Simulation summary

According to DFT (PBEsol), rhombohedral TiBi2PbO6 (#146) (+1% biaxial strain in the (0001) plane) has a frequency of the lowest Γ-point optical mode (negative values denote imaginary frequencies) of 77.91 cm-1, an average ε_∞ of 7.686, an isotropically averaged refractive index n(λ → ∞) of 2.772 and a signed birefringence (n_ε − n_ω) of -0.237.